First-principles data

- TaMo3S8 (Imm2, orthorhombic), (010) biaxial strain, ε = -2.25%: rev-vdW-DF2 mean atomic volume 17.5 Å^3/atom
- 4H-silicon carbide (P63mc, hexagonal), initial space group P63mc, form 2: LDA (remark: doubtful: it includes the strain energy of another functional's geometry) total energy with respect to the P3m1 structure -777.6 meV per atom
- Mg3Al (Pm-3m, cubic): GGA-PBEsol mean atomic volume 20.7 Å^3/atom
- CdInAlO4 (Imma, orthorhombic): GGA-PBE (remark: doubtful) hole conductivity effective mass (directional harmonic mean) 1.411 m₀
- TaMo3CN (Cm), +2.25% biaxial strain in the (001) plane: r²SCAN lattice parameter along the a axis 10.28 Å, length of lattice vector b 3.012 Å, unit-cell edge length c 5.059 Å, crystallographic density Dx 10.69 g/cm3, average nearest-neighbour interatomic distance 2.123 Å, minimum first-shell coordination distance d_min of C 2.128 Å
- platinum hydride (PtH) (Fm-3m, cubic): GGA-PBE DOS near EF (about ±0.2 eV) 0.273 states/eV per atom, ⟨vF⟩ 7.084 10⁵ m/s
- CaZn2S2Se (Imm2, orthorhombic): GGA-PBEsol Debye temperature derived from elastic moduli 199.2 K
- C15 Au2Bi, 0.5 GPa: rVV10 DOS near EF (about ±0.2 eV) 0.238 states/eV per atom